formula; symmetry; case; theory; remark; result
WSnS4; Cm; two-dimensional crystal, thickness 1 layer; rMS-RPBEl; -; average DOS within approximately ±0.2 eV of the Fermi level 0.307 states/eV per atom
SrBa2PbTe4; P2/m; -; DFT-LDA; doubtful; electron effective mass m* 0.25 m_e
TiCoSn; P6_3/mmc; (10-10)-oriented surface, 11.4 Å thick film; DFT-LDA; -; average DOS within approximately ±0.2 eV of the Fermi level 1.179 states/eV per atom
PdAgTl2Cl6; Fm-3m; Zn substituting for Tl, 1 in 8; PET-OMAD-S (machine-learned potential); -; substitutional energy 2.62 eV
ScCu4ZnAl2; P4/mmm; -; vdW-DF-cx; -; average DOS within approximately ±0.4 eV of the Fermi level 0.387 states/eV per atom
magnesium orthovanadate; Cmce; W substituting for Mg (W_{Mg}) (site 1 of 2), sublattice concentration 1/6; GGA-PBEsol; doubtful: the moment doesn't fit the electron count, so bands are partly filled on this k-mesh; "total spin magnetic moment of the cell 2.787 μ_B; max. atomic spin moment ms 0.717 μ_B"
ScAgTe2O8; Cmmm; -; r²SCAN; -; E_f -1.49 eV atom⁻¹
MgHf4N5; -; (001) film, about 9 Å thick ({100} on the underlying cubic axes), with Ca for the outermost Mg; rev-vdW-DF2; -; average DOS within approximately ±0.2 eV of the Fermi level 0.182 states/eV per atom
SrAg3Ga2; P-1; neutral C interstitial (C_{i}), 24-atom supercell, referenced to the pure elements; GGA-PBEsol; -; E_form 2.90 eV
Fe6Si; R-3m; Co substituting for Fe (CoFe) (next to 8 Fe), sublattice concentration 1/24; r²SCAN; -; "a-axis lattice constant 4.020 Å; cell length c 17.17 Å; ⟨d⟩ from the doped site to its 8 NNs 2.446 Å; atomic volume change ΔΩ/Ω0 -0.216 %"
HfSnSe2Te2; P-3m1; neutral Te-on-Sn antisite, 24-atom cell, from the pure elements; rVV10; -; E_form 1.01 eV
Ti3Zn2Ga; Cmmm; (100)-oriented surface, 7.9 Å thick film; r²SCAN; -; E_surf 1.83 J/m^2
ordered PbS0.8Se0.2; I4/m; -; HSE; -; theoretical band gap 0.87 eV
boron disulfide; P2_1/c; -; rVV10; -; E_f -0.51 eV atom⁻¹
Fr3K2AgSb2; R-3m; Te substituting for Sb (TeSb), sublattice concentration 1/8; HSE; doubtful: it includes the strain energy of another functional's geometry; substitutional energy -0.39 eV
BaCd2; Imma; Sr substituting for Ba (SrBa), sublattice concentration 1/8; r²SCAN; -; average DOS within approximately ±0.4 eV of the Fermi level 0.732 states/eV per atom
MgPt4PdSb; P4/mmm; neutral Pd on the Sb site (PdSb), cell size N_atoms = 28; optB88-vdW; -; average DOS within approximately ±0.4 eV of the Fermi level 0.681 states/eV per atom
CdSiN2; Pna21; (010) surface, 16.7 Å film; DFT-LDA; doubtful: it includes the strain energy of another functional's geometry; E_surf 2.09 J/m^2
Ba2AuN2; P-1; -; HSE12s; -; average DOS within approximately ±0.4 eV of the Fermi level 0.375 states/eV per atom
BaRu2BP; I4mm; -; GGA-PBEsol; -; "a-axis lattice constant 4.012 Å; cell length c 11.33 Å; mass density 6.945 g/cm³; avg. NN distance rNN 2.401 Å; shortest interatomic distance 2.113 Å"
MgRh2BiO6; R3; neutral Rh on the Bi site (RhBi), 40-atom supercell, referenced to the pure elements; r²SCAN; -; E_form 0.96 eV
Y6C2NTe3; C2/m; (010)-oriented surface, 11.3 Å thick film; DFT-LDA; -; theoretical band gap 0.00 eV
ordered Sn1.5Ge3.5C; Cm; Sb substituting for Sn (SbSn) (site 1 of 3), sublattice concentration 1/9; SCAN+rVV10; -; average DOS within approximately ±0.4 eV of the Fermi level 0.172 states/eV per atom
Li4Mg2SiGe; Cmm2; neutral F interstitial (F_{i}), 32-atom supercell, referenced to the pure elements; HSE; doubtful: it includes the strain energy of another functional's geometry; E_form -3.51 eV